Within HSE06+SOC, holes in the valence band of LuBiO<sub>4</sub> (C2/c) is found to have a (S²σ/τ)_max at T = 300 K of 9.2 ×10¹⁰ W/(m K² s), a (S²σ/τ)_max at T = 600 K of 24 ×10¹⁰ W/(m K² s) and a (S²σ/τ)_max at T = 900 K of 34 ×10¹⁰ W/(m K² s).
Within HSE06 hybrid DFT, a Cu interstitial (Cu<sub>i</sub>) in SrCuAs (P6<sub>3</sub>/mmc) (remark: further charges may be stable) is found to have a (+/-) charge transition level above the VBM of 0.26 eV and a (+/-) charge transition level below the CBM of 0.28 eV.
Within r2SCAN meta-GGA, YNiIrSi<sub>2</sub> (I-4m2) is found to have an Ir-site V<sub>zz</sub> of -11.0 ×10²¹ V/m², an EFG asymmetry (Ir) of 0.00, an abs(C<sub>Q</sub>) for Ir of 217 MHz, an Ir NQR frequency ν<sub>NQR</sub> (highest line) of 109 MHz and an EFG asymmetry (Si) of 0.31.
Cu<sub>3</sub>VTe<sub>3</sub>S (R3m) was studied in HSE06+SOC, where its conductivity-to-relaxation-time ratio (undoped, a direction, 600 K) equals 0.00071 ×10¹⁸ per Ω m s, its conductivity-to-relaxation-time ratio (undoped, a direction, 900 K) equals 0.031 ×10¹⁸ per Ω m s, its relaxation-time-normalized electrical conductivity of the undoped crystal parallel to the c axis at 600 K equals 0.00039 ×10¹⁸ per Ω m s and its relaxation-time-normalized electrical conductivity of the undoped crystal parallel to the c axis at 900 K equals 0.018 ×10¹⁸ per Ω m s.
The 193Ir nuclear gamma resonance (NGR) spectrum of Ir<sub>2</sub>NiGa (P4/mmm) was studied in r2SCAN meta-GGA, where its Ir Mössbauer ΔE<sub>Q</sub> equals -0.36 mm/s, its Ir-site V<sub>zz</sub> equals -2.33 ×10²¹ V/m² and its EFG asymmetry (Ir) equals 0.24.
Within r2SCAN meta-GGA, LaPtGe<sub>3</sub> (I4mm) is found to have a La-site V<sub>zz</sub> of -0.12 ×10²¹ V/m², an abs(C<sub>Q</sub>) for La of 0.582 MHz, a La NQR frequency ν<sub>NQR</sub> (highest line) of 0.125 MHz, a Pt-site V<sub>zz</sub> of -6.38 ×10²¹ V/m² and an EFG asymmetry (Pt) of 0.00.
Within r2SCAN with HSE06 band edges, substitutional Ba on the K site (BaK) in KTlO<sub>2</sub> (R-3m) (in the growth regime where the defect forms most readily) (remark: further charges may be stable) is found to have a formation energy with the Fermi level at midgap of -0.60 eV.
Within r2SCAN with HSE06 band edges, substitutional Nb on the Zr site (NbZr) in ordered Zr<sub>0.5</sub>Ti<sub>0.5</sub>O<sub>2</sub> (P2/c) (in the growth regime where the defect forms most readily) (remark: further charges may be stable) is found to have a formation energy at the VBM for charge state +1 of -3.00 eV and a formation energy at the VBM for charge state 0 of 0.59 eV.